Computed values

Fe2As2O7 in C2/m was studied in r2SCAN meta-GGA (remark: doubtful: it relaxed to a cell whose proportions differ from the given one's by over 8%), where its softest optical mode frequency at q = 0 (negative if unstable) equals -56.91 cm-1. Within rev-vdW-DF2, BiSeCl in P63mc is found to have a softest optical mode frequency at q = 0 (negative if unstable) of 20.19 cm-1, a direction-averaged lattice contribution to the thermal conductivity at 300 K of 2.668 W m⁻¹ K⁻¹, a κph(300 K) perpendicular to the c axis of 3.614 W m⁻¹ K⁻¹, a lattice thermal conductivity in the c direction at 300 K of 0.775 W m⁻¹ K⁻¹ and an average lattice thermal conductivity of the isotopically pure crystal at 300 K of 2.684 W m⁻¹ K⁻¹. Within HISS, In5As2Sb3 in R3m is found to have a volume of 32 Å^3/atom. Within r2SCAN meta-GGA, BaSn2O3 in C2/c is found to have a cell parameter a of 5.691 Å, a b lattice parameter of 10.82 Å, a lattice parameter c of 8.150 Å, a density of 5.593 g/cm3, an average nearest-neighbor distance of 2.163 Å and an angle β between the conventional lattice vectors a and c of 90.76 deg. Within SCAN+rVV10, Te5Se3O16 in Pm is found to have a heat of formation of -1.0 eV per atom. Within PET-MAD-S 1.6 (machine-learned potential), Sr2AuP in R-3m is found to have a Debye characteristic temperature from elastic data of 208.0 K. K2YBiSe4 in P2/m was studied in PET-OMat-S (machine-learned potential), where its arithmetic mean of the Voigt and Reuss shear moduli equals 20.97 GPa, its Young's modulus (Voigt–Reuss–Hill average) equals 52.04 GPa, its max. Γ phonon freq. (computed cell) equals 183.1 cm-1, its Poisson's ratio (Hill) equals 0.241, its polycrystalline longitudinal sound velocity equals 3.613 km/s and its vt (polycrystal) equals 2.110 km/s. Cs2LaBiSe4 in P2/m was studied in PET-OMat-S (machine-learned potential), where its volume equals 36 Å^3/atom. LaLi2InO4 in P-3m1 was studied in r2SCAN+D3(BJ)-ATM, where its average ε∞ equals 3.528, its directionally averaged long-wavelength refractive index equals 1.878 and its optical anisotropy Δn (ne − no) equals -0.318. Within DFT (PBEsol), manganese aluminum in P4/mmm (at 15 GPa) is found to have a volume of 11 Å^3/atom. MgYCu2 in P4/mmm was studied in HSE06 hybrid DFT, where its N(E) within ~0.2 eV of EF equals 0.508 states/eV per atom and its average Fermi velocity equals 5.578 10⁵ m/s. Within HSE06 hybrid DFT, KO2Cl in C2/c (remark: doubtful) is found to have a directionally averaged hole effective mass (harmonic mean) of 4.419 m0. BiGaO2S in P4mm was studied in DFT (PBEsol), where its single-crystal elastic constant C13 equals 62.33 GPa, its single-crystal elastic constant C33 equals 135.8 GPa, its single-crystal elastic constant C44 equals 30.76 GPa, its Poisson's ratio (Hill) equals 0.317, its polycrystalline longitudinal sound velocity equals 4.816 km/s and its vt (polycrystal) equals 2.494 km/s. aluminium(II) oxide in Immm was studied in DFT (PBEsol), where its volume equals 13 Å^3/atom. Within rev-vdW-DF2, Cs4TeHI in I4mm is found to have a single-crystal elastic constant C33 of 21.19 GPa, a single-crystal elastic constant C44 of 3.68 GPa, a Poisson's ratio (Hill) of 0.309, a polycrystalline longitudinal sound velocity of 2.173 km/s, a vt (polycrystal) of 1.142 km/s and a Debye characteristic temperature from elastic data of 105.3 K. SrIr2In2 in I4/mmm was studied in DFT (PBEsol), where its ρλ figure of merit for basal-plane transport equals 19.30 10⁻¹⁶ Ω m², its out-of-plane (c-axis) ρλ product equals 13.82 10⁻¹⁶ Ω m², its Poisson's ratio (Hill) equals 0.367, its polycrystalline longitudinal sound velocity equals 3.784 km/s, its vt (polycrystal) equals 1.736 km/s and its Debye characteristic temperature from elastic data equals 207.8 K.